First-principles data

Within LAK on r²SCAN geometries, an O atom (of a hydroxyl; neighbours Ga at 2.09 Å (which has 5 O), In at 2.32 Å (5 O), In at 2.49 Å (6 O); H at 0.982 Å; 0.98 Å from the defect) at interstitial H (charge -1; as a hydroxyl; nearest metals Ga at 2.6 Å, Ga at 2.7 Å, Zn at 2.8 Å, In at 2.9 Å and In at 3.0 Å) in amorphous InGaZnO4 of low density (5.53 g/cm³) (remark: such values missed their lab check; a learned potential made the glass; metals trap two of the electrons, and in HSE06 such forms are almost never as stable as charge +1; includes a lasting rearrangement of the glass) is found to have a NQCC C_Q for ¹⁷O of -5.42 MHz and an asymmetry η$_{Q}$ of the quadrupole coupling tensor of 0.15.